Simulation summary

PuLiCsTe$_{3}$ (space group #63) was studied in r²SCAN+rVV10, where its electrons per atom (filled shells, Cs 5p) equals 6.0, its band centre from the valence band top (filled shells, Cs 5p) equals -8.08 eV, its electrons per atom (filled shells, Pu 6d) equals 2.5, its electrons per atom (filled shells, Pu 5f) equals 5.2, its band centre from the valence band top (filled shells, Pu 5f) equals -1.35 eV and its electrons per atom (filled shells, Te 5s) equals 1.7.